the TaPt2(001) surface (space group I4/mmm, tetragonal) (16.8 Å film) was studied in HSE, where its calculated band gap equals 0.00 eV.
NbCrB8 (space group C2/m, monoclinic) was studied in rSCAN (remark: doubtful: it includes the strain energy of another functional's geometry), where its formation energy equals -0.12 eV per atom.
the Cu2HgSiSeTe3(010) surface (space group Cm, monoclinic) (8.5 Å film) was studied in HSE (remark: doubtful: the cells may differ in a second way, such as a distortion that only some of them made, so their differences needn't come from the stated change), where its calculated band gap equals 1.61 eV.
Within GGA-PBEsol, YLuCl2F4 (space group I4/mmm, tetragonal) is found to have a volume of 23.8 Å³ per atom.
Ti2MoP2 (space group P4/mbm, tetragonal) was studied in PET-OMAD-S (machine-learned potential), where its elastic constant C44 equals 113.8 GPa, its highest zone-centre vibration of the computed cell equals 387.3 cm⁻¹, its Poisson's ratio (Hill average) equals 0.263, its longitudinal speed of sound in a polycrystal equals 7.076 km/s, its transverse speed of sound in a polycrystal equals 4.014 km/s and its elastic Debye temperature equals 554.9 K.
the ScNiAlN(100) surface (space group P4/nmm, tetragonal) (9.9 Å film) was studied in MS-B86bl, where its density of states within about 0.2 eV of the Fermi level equals 0.489 states/eV per atom.
An Ag substitutional on Ir (Ag_Ir) (14-fold site) in Sc2Ir5P2 (space group P4/mmm, tetragonal) (1 in 20) was studied in HSE, where its substitution energy equals 0.63 eV.
The (110) surface of EuHg (space group Pm-3m) (5.4 Å film) was studied in r²SCAN (remark: doubtful), where its density of states within about 0.2 eV of the Fermi level equals 0.947 states/eV per atom.
Within PET-OMAD-S (machine-learned potential), Mg3Y3Rh2Zn (space group P-62m, hexagonal) (remark: without LO-TO splitting) is found to have a highest zone-center phonon frequency of 276 cm⁻¹.
Within rev-vdW-DF2, a neutral Pb-site vacancy (V_Pb) (site 2 of 4) in Pb7SnSe8 (space group P-1, triclinic) (32-atom cell) is found to have a calculated gap between filled and empty levels of 0.000 eV.
A neutral K-site vacancy (V_K) (site 2 of 2) in K2S2O5 (space group P21/m, monoclinic) (36-atom cell) was studied in HISS, where its calculated widest gap near the Fermi level equals 4.126 eV, its calculated gap between filled and empty levels equals 0.034 eV, its net spin moment of the cell equals 1 μB and its largest spin moment on one atom equals 0.118 μB.
the CsK2Cl3(010) surface (space group Immm, orthorhombic) (6.6 Å film) was studied in optPBE-vdW, where its ionization potential equals 6.11 eV.
Within r²SCAN, a neutral Ga-on-P antisite (site 1 of 3) in Ga3Al3P5As (space group P2) (24-atom cell, from the pure elements) (remark: doubtful) is found to have a formation energy of 2.97 eV.
Within HSEsol, the Cd3SSe2(10-10) surface (space group P63mc, hexagonal) (11.0 Å film) is found to have an ionization potential of 6.28 eV.
Within r2SCAN+rVV10, WMo3SSe7 (space group P3m1) is found to have a calculated widest gap near the Fermi level of 0.613 eV and a calculated gap between filled and empty levels of 0.613 eV.
Within MACE-MPA-0 (machine-learned potential), a neutral V vacancy in K2VBr6 (space group Fm-3m) (36-atom cell, from the pure elements) is found to have a formation energy of 6.41 eV.
Within MACE-MPA-0 (machine-learned potential), Hf3ZrO8 (space group P-42m, tetragonal) (remark: doubtful: this method may have relaxed the cell to another structure than the given one) is found to have a formation energy of -3.64 eV per atom.
Within PET-OMat-S (machine-learned potential), Pb substituting for Sb in La3Co3Sb (space group P63/m) (1 in 4) is found to have a substitution energy of 1.25 eV.
The (001) surface of RhTaO4 (space group P2/c) (5.1 Å film) was studied in HSE12s, where its electron affinity equals 4.86 eV.
Within r2SCAN+D3(BJ), AuGaS2 (space group Ibam, orthorhombic) is found to have a volume of 21.5 Å³ per atom.
Y2Ir3Zn (space group R-3m, rhombohedral) was studied in HISS, where its density of states within about 0.4 eV of the Fermi level equals 0.493 states/eV per atom.
Within SevenNet-0 (machine-learned potential), Co7Pt3 (space group C2/m, monoclinic) is found to have a lowest optical phonon at the zone centre (negative if imaginary) of 58.56 cm⁻¹.
LiAgMn2TiSe6 (space group P312, trigonal) was studied in r2SCAN+rVV10 (remark: doubtful: it includes the strain energy of another functional's geometry), where its energy of mixing from Ag2Mn2TiSe6 and Li2Mn2TiSe6 in the P-31m structure equals -5.728 meV/atom.
A Cr substitutional on Si (Cr_Si) in L12 trinickel silicide (1 in 8) was studied in r²SCAN (remark: doubtful), where its substitution energy equals 2.16 eV.
MgCd3ZnS3Se2 (space group Cm) was studied in HSE, where its energy of mixing from Cd4ZnS3Se2 and Mg4ZnS3Se2 in the Cm structure equals 7.152 meV/atom.
Within GGA-PBEsol, TaNi2Al2Ge (space group I4/mmm, tetragonal) is found to have a volume of 13.2 Å³ per atom.
Within TM, the SrY2F8(001) surface (space group C2, monoclinic) (5.1 Å film) (remark: doubtful: it includes the strain energy of another functional's geometry) is found to have a surface energy of 0.72 J/m².
Within GGA-PBEsol, YFeF6 (space group Fm-3m, cubic) is found to have a formation energy of -3.11 eV per atom.
The (100) facet of Si2C (disilicon carbide) (space group I-4m2, tetragonal) (6.5 Å film) was studied in r²SCAN, where its density of states within about 0.2 eV of the Fermi level equals 0.127 states/eV per atom.
MgPd4As2 (space group P1, triclinic) was studied in r²SCAN, where its density of states within about 0.4 eV of the Fermi level equals 0.378 states/eV per atom.
Cl substituting for O in Ba2IrZnO6 (space group Fm-3m) (1 in 18) was studied in HSE (remark: not the ground state), where its net spin moment of the cell equals 8 μB and its largest spin moment on one atom equals 1.414 μB.
A sheet of InGeTe3 (space group P-31m) (2 layers) was studied in HSE12, where its electron affinity equals 4.24 eV.